1. AgCrO<sub>3</sub>F in C2/m, no. 12, 2D slab, 2 layers: r2SCAN+D3(BJ) computed E<sub>g</sub> (direct) 1.657 eV